DFT results

We ran HISS on Ag2CoAl3 (P4/mmm) (on the lattice of Ir2CoAl3) (remark: without LO-TO splitting) and found that its highest zone-center phonon frequency is 476 cm-1.
We ran DFT-HSE06 on tetragonal Mg$_{3}$BN$_{3}$ (magnesium boron nitride) (P4/mmm) (remark: without LO-TO splitting) and found that its highest zone-center phonon frequency is 1796 cm-1.
When cubic AlNbO$_{4}$ (aluminum niobate) (F-43m) (P = 2 GPa) is calculated with DFT-r2SCAN (remark: without LO-TO splitting), the highest zone-center phonon frequency is 1070 cm-1.
We ran PET-OMat-S (machine-learned potential) on AuCd5 (P-62m) (remark: doubtful: it relaxed to a cell whose proportions differ from the given one's by over 8%; without LO-TO splitting) and found that its highest zone-center phonon frequency is 126 cm-1.
We ran PET-MAD-S 1.6 (machine-learned potential) on orthorhombic Au$_{4}$BiIn$_{2}$Sb (Fmmm) (remark: without LO-TO splitting) and found that its highest zone-center phonon frequency is 127 cm-1.
We ran DFT-PBEsol on Sn2CN4 (Aea2) (remark: without LO-TO splitting) and found that its highest zone-center phonon frequency is 2157 cm-1.
When orthorhombic FH$_{3}$K$_{2}$Mg (Immm) is calculated with PET-MAD-S 1.6+D3(BJ) (machine-learned potential) (remark: without LO-TO splitting), the highest zone-center phonon frequency is 1245 cm-1.
We ran PET-OMat-S (machine-learned potential) on tetragonal Bi$_{2}$CdSi (I-42d) (uniaxial ε_[100] = +2%, ε$_{⊥}$ = 0) (remark: without LO-TO splitting) and found that its highest zone-center phonon frequency is 274 cm-1.
We ran DFT-PBEsol on trigonal Al$_{2}$CuRu$_{3}$ (P3m1) (remark: without LO-TO splitting) and found that its highest zone-center phonon frequency is 360 cm-1.
When orthorhombic Al$_{6}$As$_{5}$Sb (C222) is calculated with DFT-r2SCAN (remark: without LO-TO splitting), the highest zone-center phonon frequency is 386 cm-1.
We ran DFT-HSE06 on Ni2AuGa (P4/mmm) (+2.4% biaxial strain in the (001) plane, other dimensions held) (remark: without LO-TO splitting) and found that its highest zone-center phonon frequency is 214 cm-1.
We ran DFT-PBEsol on monoclinic FeNi$_{2}$Te$_{4}$ (C2/m) (P = 5 GPa) (remark: without LO-TO splitting) and found that its highest zone-center phonon frequency is 236 cm-1.